r²SCAN predicts that Tc2OsCrSr4O12 (space group No. 4) has an E_form of -2.43 eV atom⁻¹.

GGA-PBE gives Mn6Li2Na3P6 (space group No. 35) a V/N of 17.6 Å^3/atom.

HSEsol predicts that YAgSn2Se4 (space group C2/m) has a net magnetic moment μ of 0.00 μ_B/atom.

r2SCAN+U predicts that VMnO3 (space group No. 141) has a net magnetic moment μ of 1.20 μ_B/atom.

HSE predicts that Ca2ZnH6 (space group Fm-3m) has a calculated band-gap energy of 1.63 eV.

RPBE gives WOsLiO6 (space group No. 150) (compare: mixture) a volume calculated with the RPBE functional of 10.75 Å^3/atom, a RPBE formation energy of -1.506 eV atom⁻¹ and a highest RPBE on-site magnetic moment of 0.83 μ_B.

GGA-PBE gives Pd3O4 (space group No. 223) a calculated band-gap energy of 0.00 eV.

r2SCAN+rVV10 predicts that Ir2MnTi (space group No. 225) has a net magnetic moment μ of 1.23 μ_B/atom.